crystal  symmetry  system  functional  calculated electronic band gap [eV]  experimental value
hexagonal WMoTe4 (tungsten molybdenum telluride)  #187  under 4.5 GPa  GW (G₀W₀@PBE)  0.75  -
tetragonal Ba2TiTaO6 (barium titanium tantalum oxide)  #123  under biaxial strain of -0.5% in the (001) plane  PBEsol  0.00  -
orthorhombic SnMoS4 (tin molybdenum sulfide)  #74  -  r2SCAN+rVV10  0.00  -
Zn2SeTe  R3m  +1.5% biaxial strain in the (0001) plane, other dimensions held  LDA  0.50  unstrained ZnSe0.5Te0.5 (alloy, F-43m): band gap = 2.3 eV
trigonal Al3BGa2N6  #157  under biaxial strain of -1% in the (0001) plane  LDA  3.54  -
rhombohedral MnSeTeZn  #166  -  PBE  0.00  -
B1 potassium iodide  -  uniaxial strain ε = -1% along [110]  HSE06@PBE  4.89  unstrained KI (rocksalt, Fm-3m): band gap = 6.0 eV
cubic TlF (thallium monofluoride)  #225  -  HSE06  2.88  -
monoclinic Ge3Si3Sn2  #8  -  vdW-DF-C09  0.19  -
rhombohedral Y3GaN4 (yttrium gallium nitride)  #166  -  SCAN  1.10  -
D019 yttrium trialuminide  #194  under biaxial strain of -3.6% in the (0001) plane  RPBE  0.00  -
tetragonal Cs3NbO8 (cesium niobium oxide)  #121  -  r²SCAN  3.38  -
CsI  Fm-3m  +3% biaxial strain in the (001) plane  r²SCAN  4.32  unstrained CsI (B2 (CsCl-type), Pm-3m): band gap = 6.3 eV
monoclinic AuScCl4 (gold scandium chloride)  #12  in the unit cell of AuScBr4  PBE  1.17  -
trigonal Hf-Ta compound Hf3Ta2  #156  -  LDA  0.00  -
KLiTaNbO6  R3  -  PBE  2.71  -